{"formula": "Al(100) [Fm-3m]/LaYO3(100) [Pnma] interface", "xc": "r2SCAN+rVV10", "closest atomic contact across the interface [Å]": 1.81, "interfacial dipole [eV]": 2.47}
{"formula": "BaAg2(011) [Imma]/Cu2ZnGeTe4(100) [I-4] interface", "xc": "r2SCAN+rVV10", "closest atomic contact across the interface [Å]": 2.65, "interfacial dipole [eV]": -2.33}
{"formula": "P4/nmm TaMoN(001) on I-42d MgGeP2(110)", "xc": "r2SCAN+rVV10", "closest atomic contact across the interface [Å]": 2.28, "interfacial dipole [eV]": -2.34}
{"formula": "I4/mmm WSi2(001) on Fm-3m LiF(100)", "xc": "r2SCAN+rVV10", "closest atomic contact across the interface [Å]": 1.75, "interfacial dipole [eV]": 1.94}
{"formula": "NiSi(111) [Pnma]/SnSb2Te4(0001) [R-3m] interface", "xc": "r2SCAN+rVV10", "closest atomic contact across the interface [Å]": 2.41, "interfacial dipole [eV]": -0.00419}
{"formula": "Ag(100) [Fm-3m]/K2HgO2(001) [I4/mmm] interface", "xc": "r2SCAN+rVV10", "closest atomic contact across the interface [Å]": 3.25, "interfacial dipole [eV]": 1.39}
{"formula": "P63/mmc C(0001) on Pm-3m CsAu(110)", "xc": "r2SCAN+rVV10", "closest atomic contact across the interface [Å]": 3.35, "interfacial dipole [eV]": 0.387}
{"formula": "Ag(100) [Fm-3m]/Ba2PCl(10-14) [R-3m] interface", "xc": "r2SCAN+rVV10", "closest atomic contact across the interface [Å]": 2.71, "interfacial dipole [eV]": 2.03}
{"formula": "Cu(111) [Fm-3m]/SrGa2Te4(010) [Cccm] interface", "xc": "r2SCAN+rVV10", "closest atomic contact across the interface [Å]": 2.62, "interfacial dipole [eV]": 1.62}
{"formula": "TiSi2(010) [Cmcm]/BiCuS2(100) [Pnma] interface", "xc": "r2SCAN+rVV10", "closest atomic contact across the interface [Å]": 2.27, "interfacial dipole [eV]": -0.975}
{"formula": "NbN(100) [Fm-3m]/AgInTe2(110) [I-42d] interface", "xc": "r2SCAN+rVV10", "closest atomic contact across the interface [Å]": 2.88, "interfacial dipole [eV]": -1.67}
{"formula": "Ag(111) [Fm-3m]/Bi2Se3O10(110) [C2/c] interface", "xc": "r2SCAN+rVV10", "closest atomic contact across the interface [Å]": 2.32, "interfacial dipole [eV]": 0.0141}
{"formula": "OsAl2(001) [I4/mmm]/GaSb(100) [F-43m] interface", "xc": "r2SCAN+rVV10", "closest atomic contact across the interface [Å]": 2.63, "interfacial dipole [eV]": -1.73}
{"formula": "PtGe2(010) [Pnnm]/Sr3V2O8(01-12) [R-3m] interface", "xc": "r2SCAN+rVV10", "closest atomic contact across the interface [Å]": 1.92, "interfacial dipole [eV]": 2.03}
{"formula": "V3B2(100) [P4/mbm]/SrGa4O7(100) [C2/c] interface", "xc": "r2SCAN+rVV10", "closest atomic contact across the interface [Å]": 1.87, "interfacial dipole [eV]": -1.53}
{"formula": "Ti(0001) [P6_3/mmc]/YPO4(110) [I4_1/amd] interface", "xc": "r2SCAN+rVV10", "closest atomic contact across the interface [Å]": 2.19, "interfacial dipole [eV]": 1.43}